First-principles data

Task: estimate the DFT (PBEsol) result for GeSe₂ (germanium(IV) selenide) (I-42d).
Answer: volume per atom 27 Å³/atom